First-principles data

CaO₄SrTi (I4mm), -3% biaxial (001) strain at constant perpendicular cell length; RPBE; hole effective mass (harmonic mean over directions) 1.473 m_0
MgZn2S2Te (Imm2); DFT (PBE); hole effective mass (harmonic mean over directions) 0.598 m_0; G_H 22.44 GPa; VRH-averaged elastic modulus E 59.13 GPa; Poisson's ratio (Hill) 0.318; longitudinal wave speed c_L in a polycrystal 4.600 km/s
Mg2Zn2Si4P3N5 (P1), +2% uniaxial strain along [100]; DFT (PBE) (remark: doubtful); hole effective mass (harmonic mean over directions) 2.526 m_0
Ga₂InP₃ (I4̄m2); r2SCAN+D3(BJ); hole effective mass (harmonic mean over directions) 0.224 m_0
H2TaNbO6 (R-3); DFT (PBEsol); hole effective mass (harmonic mean over directions) 0.740 m_0
ordered AlP₀.₅As₀.₅ (Pmn2₁); DFT (PBEsol) (remark: doubtful); hole effective mass (harmonic mean over directions) 0.444 m_0
β-tetrabromosilane, +1.5% [001] uniaxial strain; rev-vdW-DF2; hole effective mass (harmonic mean over directions) 2.360 m_0; E_strain 0.052 meV per atom; tension-positive uniaxial stress 0.164 GPa
O₂SnSr (P2₁/m), shear strain of +2.25% between the [001] and [010] directions; DFT (PBE); hole effective mass (harmonic mean over directions) 2.835 m_0
ordered Mg₀.₂₅Cd₀.₂₅Zn₀.₅Te (Cm); DFT (PBEsol); hole effective mass (harmonic mean over directions) 0.241 m_0
Li₂NbO₆V (R3); revPBE; hole effective mass (harmonic mean over directions) 2.857 m_0
cubic SrZrO3 (Pm-3m); DFT (PBE) (remark: doubtful); hole effective mass (harmonic mean over directions) 1.295 m_0
O₆PbSrTi₂ (P4/mmm), (001) biaxial strain, ε = +2.25%; mBJ (remark: doubtful); hole effective mass (harmonic mean over directions) 1.944 m_0